crystal	case	functional	remark	result
HoMg(111)/HfS$_2$(0001) interface	-	r2SCAN+rVV10 with HSE06 band edges	this method failed a lab check: a barrier's change between two metals on one substrate; 4f levels left out	Schottky barrier height for electrons 0.32 eV; Schottky barrier height for holes 1.53 eV
ScRu/Ge(111)	-	r2SCAN with HSE06 band edges	this method failed its lab check	Schottky barrier height for electrons 0.46 eV; Schottky barrier height for holes 0.20 eV
TiC(100)/rhombohedral InSe(0001) interface	-	r2SCAN+rVV10 with HSE06 band edges	this method failed a lab check: a barrier's change between two metals on one substrate	Schottky barrier height for electrons 0.02 eV; Schottky barrier height for holes 1.11 eV
ScPt(110)/Ta$_2$O$_5$(110) interface	-	r2SCAN+rVV10 with HSE06 band edges	this method failed a lab check: a barrier's change between two metals on one substrate	Schottky barrier height for electrons 0.55 eV; Schottky barrier height for holes 4.14 eV
amorphous CaO on InP	-	r2SCAN with hybrid band edges	a learned potential made the glass; this method failed its lab check	electron tunneling barrier 1.958 eV; hole tunneling barrier 1.481 eV
ZrGa2 on diamond(111)	-	r2SCAN with HSE06 band edges	this method failed its lab check	Schottky barrier height for electrons 3.98 eV; Schottky barrier height for holes 1.32 eV
ScCu/β-Ga$_2$O$_3$(001)	-	r2SCAN with HSE06 band edges	this method failed its lab check	Schottky barrier height for electrons -0.18 eV; Schottky barrier height for holes 4.37 eV
LaIr$_2$/CdSe(000$\bar{1}$)	-	r2SCAN with HSE06 band edges	this method failed its lab check	Schottky barrier height for electrons -0.14 eV; Schottky barrier height for holes 1.55 eV
Zr$_3$Te(110)/MgO$_2$H$_2$(0001) interface	-	r2SCAN+rVV10 with HSE06 band edges	this method failed a lab check: a barrier's change between two metals on one substrate	Schottky barrier height for electrons 1.97 eV; Schottky barrier height for holes 4.57 eV
amorphous B0.6Hf0.4O1.7 on GaN	-	r2SCAN with hybrid band edges	a learned potential made the glass; this method failed a lab check: barrier for electrons	electron tunneling barrier 3.027 eV
Au(110)/α-In$_2$Se$_3$ monolayer (octahedral In down) junction	-	r2SCAN+rVV10 with HSE06 band edges	this method failed a lab check: a barrier's change between two contacts, against spectra	Schottky barrier height for electrons -0.473 eV; Schottky barrier height for holes 2.011 eV
ErSb(100)/La$_2$Zr$_2$O$_7$(110) interface	-	r2SCAN+rVV10 with HSE06 band edges	this method failed a lab check: a barrier's change between two metals on one substrate; 4f levels left out	Schottky barrier height for electrons 1.94 eV; Schottky barrier height for holes 3.60 eV
Zr-terminated SrZrO$_3$(101) covered by Cu$_3$Au(111)	-	r2SCAN+rVV10 with HSE06 band edges	-	Schottky barrier height for electrons 2.17 eV
α-cristobalite-structured SiO$_2$(001) covered by Cu$_3$Au(111)	-	r2SCAN+rVV10 with HSE06 band edges	-	Schottky barrier height for electrons 3.56 eV
Sc$_3$Si$_5$(11$\bar{2}$0)/Si(001) contact with N dopant atoms on interfacial Si sites	1.12×10¹⁴ atoms/cm²	HSE06	another sort of site lies lower; an idealized interface; the same calculation in r2SCAN failed its lab check	n-type SBH 0.19 eV; Schottky barrier height for holes 0.96 eV
Pt(110)/Sc$_2$Te$_3$(001) interface	-	r2SCAN+rVV10 with HSE06 band edges	this method failed a lab check: a barrier's change between two metals on one substrate	Schottky barrier height for electrons 0.29 eV; Schottky barrier height for holes 0.04 eV
PdGe/3C-SiC(110)	-	r2SCAN with HSE06 band edges	this method failed its lab check	Schottky barrier height for electrons 0.76 eV; Schottky barrier height for holes 1.46 eV
TiW(110) [bcc (110)]/cubic LaAlO$_3$(110) interface	-	r2SCAN+rVV10 with HSE06 band edges	this method failed a lab check: a barrier's change between two metals on one substrate	Schottky barrier height for electrons 0.41 eV; Schottky barrier height for holes 4.46 eV
YSe on GaN(0001)	-	r2SCAN with HSE06 band edges	this method failed its lab check	Schottky barrier height for electrons 0.01 eV; Schottky barrier height for holes 3.15 eV
Ta$_2$C/α-Ga$_2$O$_3$(0001)	-	r2SCAN with HSE06 band edges	this method failed its lab check	Schottky barrier height for electrons -0.04 eV; Schottky barrier height for holes 4.66 eV
Co(0001) on NaF(110) (rock salt structure)	-	r2SCAN+rVV10 with HSE06 band edges	-	Schottky barrier height for electrons 3.44 eV
GaN/amorphous Dy$_{0.6}$Si$_{0.4}$O$_{1.24}$N$_{0.31}$ interface	-	r2SCAN with hybrid band edges	a learned potential made the glass; this method failed a lab check: barrier for electrons; 4f levels left out	electron tunneling barrier 1.945 eV
Cd/AlGaSb$_2$(110)	-	r2SCAN with HSE06 band edges	this method failed a lab check: a barrier's change between two contacts on one III–V crystal; this method failed a lab check: a barrier's change between two nitrides or other such compounds on Si or Ge	Schottky barrier height for electrons 0.65 eV; Schottky barrier height for holes 0.20 eV
Pd$_3$Sn(111)/Ba$_3$SiO$_5$(110) interface	-	r2SCAN+rVV10 with HSE06 band edges	this method failed a lab check: a barrier's change between two metals on one substrate	Schottky barrier height for electrons 2.65 eV; Schottky barrier height for holes 2.29 eV